{"formula": "atomic H adsorbed on Al/Ni-terminated NiAl(110) precovered with 3.7 (Cp) per nm²", "case": "1.64 nm² cell", "xc": "rev-vdW-DF2", "remark": "this method missed its lab check on clean surfaces", "formation energy (against H2(g)) [eV]": -0.29}
{"formula": "dissociation of adsorbed Ti(CH3)(NH2)Cl3 into adsorbed Ti(CH3)(NH)Cl3 and H on the N/Ti-terminated TiN(100) surface", "xc": "r²SCAN+rVV10//rev-vdW-DF2", "remark": "this method puts whole depositions too far uphill", "reaction energy (each species adsorbed separately) [eV]": 0.77}
{"formula": "gas-phase reaction CH3CHCH2 → CH2CHCH2 + H", "xc": "a collision-limit estimate on CCSD(T)//PBE0-D3(BJ) with Lindemann falloff", "remark": "not checked against measurements; the program warned about an electronic state", "log10 of an upper bound on the rate constant in s⁻¹ (300 °C, in 100 Pa of N2)": -17.1}
{"formula": "isolated Cr⁰–Ga⁰ atom pair", "case": "lowest electronic state found, classical scattering by the repulsive part of the potential, by centre-of-mass energy", "xc": "scalar-relativistic ωB97M-V", "remark": "not checked against measurements", "momentum-transfer cross section (at 100 eV) [Å²]": 3.61, "momentum-transfer cross section (at 300 eV) [Å²]": 2.16, "momentum-transfer cross section (at 1000 eV) [Å²]": 1.10, "momentum-transfer cross section (at 3000 eV) [Å²]": 0.571}
{"formula": "a single C adatom on bare MgO(100)", "xc": "HSE06+D3(BJ)//r²SCAN+rVV10", "remark": "not checked against measurements", "adsorption energy from the free atom (negative if bound) [eV]": -2.778}
{"formula": "amorphous InGaZnO4 (a-InGaZnO4)", "case": "O atom (bonded to 1 In, 1 Ga and 1 Zn; 2.85 Å from the defect) at an O vacancy holding two H (charge +2; as one H on metal and a hydroxyl; the missing O was bonded to 2 In, 1 Ga and 1 Zn; nearest metals In at 2.0 Å, Zn at 2.1 Å, Ga at 2.3 Å, In at 2.8 Å and Zn at 3.2 Å)", "xc": "r2SCAN meta-GGA", "remark": "not checked against measurements; a learned potential made the glass; without the cell's charged background, about 0.2 eV higher per unit of positive charge; with the core hole its sign may differ", "initial-state O 1s binding-energy shift (relative to its element's mean in the defect-free film) [eV]": -0.17, "initial-state O 1s binding-energy shift (relative to the same atom without the defect) [eV]": 0.08}
{"formula": "Be/O co-substituted wurtzite AlN (2.08% of cation sites Be, 2.08% of anion sites O)", "case": "stress-free, one quasi-random Al47BeN47O cell", "xc": "r2SCAN meta-GGA", "static permittivity perpendicular to c (at fixed strain)": 7.78, "static permittivity along c (at fixed strain)": 9.14}
{"formula": "the aqueous cleavage of the Hf-O bond of HfF3-OSi(OH)3 (a cluster model of a silicate of Hf) by F⁻", "case": "3 further explicit waters, etchant at 1 mol/L, a path on which the metal first binds the new group", "xc": "ωB97M-V/C-PCM//B3LYP-D4", "remark": "this method missed its lab check; includes the metal's uptake of water; the metal may hold too few waters; forms with a further bridge, which can be much lower, were left out", "Gibbs energy of the reactant complex relative to the separated reactants (25 °C) [kJ/mol]": -147.7, "Gibbs energy of the first transition state relative to the separated reactants (Hf-F forms, 25 °C) [kJ/mol]": -114.7, "Gibbs energy of the first intermediate relative to the separated reactants (with the bond whole and a new group other than water on the metal, 25 °C) [kJ/mol]": -176.6, "Gibbs energy of the second transition state relative to the separated reactants (2 H transfers, 25 °C) [kJ/mol]": -134.9, "Gibbs energy of the second intermediate relative to the separated reactants (with the bond whole and a new group other than water on the metal, 25 °C) [kJ/mol]": -147.6, "Gibbs energy of the product complex relative to the separated reactants (25 °C) [kJ/mol]": -153.6}